| formula | case | functional | remark | result |
|---|---|---|---|---|
| polar orthorhombic (Pca2_1) HfO2, Gd on 12.5% of cation sites, Si on 6.25% of cation sites, compensating O vacancies on 3.12% of O sites | stress-free, one quasi-random Hf26Gd4Si2O62 cell, uniform polarization reversal with oxygen crossing the cation planes, through Pbcm | r2SCAN+rVV10 | the polar phase is strongly distorted; 4f levels left out | volume per cation at the transition state 33.52 Å³; calculated energy band gap (at the transition state) 4.09 eV |
| h-BN-like bulk AlN (layers kept flat) with 4.17% cation-site Si and 4.17% anion-site C substitution | stress-free, one quasi-random Al46Si2C2N46 cell | r2SCAN+rVV10 | - | cell volume per cation 19.40 Å³; lattice parameter ratio c/a 1.265 |
| polar orthorhombic (Pca21) ZrO2 with Ce on 12.5% of the cation sites | clamped to the polar phase's (001) plane at +2% biaxial strain, in its own lowest orientation, one quasi-random Zr28Ce4O64 cell | r2SCAN+rVV10 | - | cell volume per cation 35.64 Å³; σ_in-plane, mean (+ tensile, − compressive) 5.7 GPa |
| polar o-HfO2 co-doped on the cation sublattice with Al (3.12%) and P (3.12%) | stress-free, one quasi-random Hf30AlPO64 cell, uniform polarization reversal with the polar and spacer layers swapping roles | r2SCAN+rVV10 | a more distorted form of the stress-free polar phase is lower; another path to the same state is lower | volume per cation at the transition state 35.52 Å³; calculated energy band gap (at the transition state) 4.85 eV |
| ZrO2:Er (Pca2₁, 6.25% cation-site substitution, 1.56% of O sites vacant for charge balance) | clamped to the polar phase's (111) plane at -2% biaxial strain, in its own lowest orientation, one quasi-random Zr30Er2O63 cell | r2SCAN+rVV10 | - | cell volume per cation 33.51 Å³; σ_in-plane, mean (+ tensile, − compressive) -7.5 GPa |
| tetragonal (P42/nmc) HfO2 with Ba on 6.25% of the cation sites and Nb on 12.5% of the cation sites | stress-free, one quasi-random Hf26Nb4Ba2O64 cell | r2SCAN+rVV10 | the tetragonal cell is distorted, and is tetragonal only on average | cell volume per cation 34.72 Å³ |
| antipolar orthorhombic (Pbca) Hf0.5Zr0.5O2 with uncompensated vacancies on 3.12% of the O sites | clamped to the polar phase's (001) plane at -2% biaxial strain, in its own lowest orientation, one quasi-random Hf16Zr16O62 cell | r2SCAN+rVV10 | - | cell volume per cation 33.27 Å³; σ_in-plane, mean (+ tensile, − compressive) 1.1 GPa |
| polar orthorhombic (Pca21) Hf0.5Zr0.5O2 with Be on 3.12% of the cation sites and compensating vacancies on 1.56% of the O sites | (001) film at +2% biaxial strain, one quasi-random Zr16Hf15BeO63 cell, uniform polarization reversal with oxygen crossing the cation planes, through Pbcm | r2SCAN+rVV10 | - | volume per cation at the transition state 33.44 Å³; calculated energy band gap (at the transition state) 3.72 eV |
| (Mg, Sn)-codoped w-GaN with Mg on 12.5% and Sn on 12.5% of cation sites | stress-free, one quasi-random Ga36Mg6Sn6N48 cell, lowest unconstrained path found for polarization reversal in 48 formula units | r2SCAN+rVV10 | - | volume per cation at the transition state 24.38 Å³; c/a (TS) 1.635; calculated energy band gap (at the transition state) 1.25 eV |
| Pbcn-phase HfO2 supercell with substitutional doping of 3.12 Al per 100 cations and 1.56 H per 100 anions | stress-free, one quasi-random Hf31AlO63H cell | r2SCAN+rVV10 | - | cell volume per cation 36.16 Å³ |
| Hf0.75Zr0.25O2:Ga (Pca2₁, 12.5% cation-site substitution, 3.12% of O sites vacant for charge balance) | stress-free, one quasi-random Hf21Zr7Ga4O62 cell, uniform polarization reversal with the polar and spacer layers swapping roles | r2SCAN+rVV10 | - | volume per cation at the transition state 33.15 Å³; calculated energy band gap (at the transition state) 3.62 eV |
| (In, Gd)-codoped w-AlN with In on 4.17% and Gd on 4.17% of cation sites | stress-free, one quasi-random Al44In2Gd2N48 cell, lowest unconstrained path found for polarization reversal in 48 formula units | r2SCAN+rVV10 | 4f levels left out | volume per cation at the transition state 22.07 Å³; c/a (TS) 1.602; calculated energy band gap (at the transition state) 3.63 eV |
| ZrO2:Ga (Pca2₁, 6.25% cation-site substitution, 1.56% of O sites vacant for charge balance) | (001) film at 0% biaxial strain, one quasi-random Zr30Ga2O63 cell, uniform polarization reversal with the polar and spacer layers swapping roles | r2SCAN+rVV10 | - | volume per cation at the transition state 33.78 Å³; calculated energy band gap (at the transition state) 4.05 eV |
| ZB GaN containing 8.33% lithium and 16.7% titanium (cation basis) | stress-free, one quasi-random Ga36Ti8Li4N48 cell | r2SCAN+rVV10 | - | cell volume per cation 22.96 Å³ |
| GaN in the flat-layer P6_3/mmc-type hexagonal structure (planarity imposed), with Mg on 16.7% and Zr on 16.7% of cation sites | clamped to the wurtzite phase's (0001) plane at +2% biaxial strain, one quasi-random Ga32Mg8Zr8N48 cell | r2SCAN+rVV10 | - | cell volume per cation 23.11 Å³; lattice parameter ratio c/a 1.416; σ_in-plane, mean (+ tensile, − compressive) -8.9 GPa |
| ZrO2:Sr (Pca2₁, 6.25% cation-site substitution, 3.12% of O sites vacant for charge balance) | (001) film at -2% biaxial strain, one quasi-random Zr30Sr2O62 cell, uniform polarization reversal with oxygen crossing the cation planes, through Pbcm | r2SCAN+rVV10 | - | volume per cation at the transition state 33.33 Å³; calculated energy band gap (at the transition state) 3.62 eV |
| layered hexagonal (held flat) GaN with Mg on 8.33% of the cation sites and Hf on 8.33% of the cation sites | clamped to the wurtzite phase's (0001) plane at +2% biaxial strain, one quasi-random Ga40Mg4Hf4N48 cell | r2SCAN+rVV10 | - | cell volume per cation 22.50 Å³; lattice parameter ratio c/a 1.455; σ_in-plane, mean (+ tensile, − compressive) -8.6 GPa |
| antipolar orthorhombic ZrO2 (space group Pbca) doped with Al on 12.5% of cation sites and compensating vacancies on 3.12% of O sites, dopants filling successive adjacent cation planes stacked along the polar-phase b axis | stress-free, Zr28Al4O62 cell | r2SCAN+rVV10 | - | cell volume per cation 32.79 Å³ |
| polar orthorhombic HfO2 (space group Pca2_1) with 3.12% of the cations replaced by Y and 1.56% of the anions replaced by H | stress-free, one quasi-random Hf31YO63H cell, uniform polarization reversal with oxygen crossing the cation planes, through Pbcm | r2SCAN+rVV10 | - | volume per cation at the transition state 32.44 Å³; calculated energy band gap (at the transition state) 4.90 eV |
| antipolar orthorhombic (Pbca) Hf0.5Zr0.5O2 with C on 1.56% of the anion sites and compensating vacancies on 1.56% of the O sites | stress-free, one quasi-random Hf16Zr16CO62 cell | r2SCAN+rVV10 | - | cell volume per cation 33.47 Å³ |
| polar orthorhombic (Pca21) HfO2 with La on 12.5% of the cation sites and compensating vacancies on 3.12% of the O sites | clamped to the polar phase's (111) plane at 0% biaxial strain, in its own lowest orientation, one quasi-random Hf28La4O62 cell | r2SCAN+rVV10 | - | cell volume per cation 34.52 Å³; σ_in-plane, mean (+ tensile, − compressive) 0.2 GPa |
| zincblende Zn0.67Mg0.33O with 4.17% Sr cation substitution | stress-free, one quasi-random Zn30Mg16Sr2O48 cell | r2SCAN+rVV10 | - | cell volume per cation 23.98 Å³ |
| orthorhombic antipolar HfO2 (space group No. 61, Pbca) containing gadolinium on 6.25% of its cation sites and charge-balancing oxygen vacancies on 1.56% of its O sites | clamped to the polar phase's (001) plane at -3% biaxial strain, in its own lowest orientation, one quasi-random Hf30Gd2O63 cell | r2SCAN+rVV10 | - | cell volume per cation 32.93 Å³; σ_in-plane, mean (+ tensile, − compressive) -4.3 GPa |
| rock-salt AlN co-doped with 12.5 at.% Li and 25 at.% Hf (cation basis) | stress-free, one quasi-random Al30Hf12Li6N48 cell | r2SCAN+rVV10 | - | cell volume per cation 18.97 Å³ |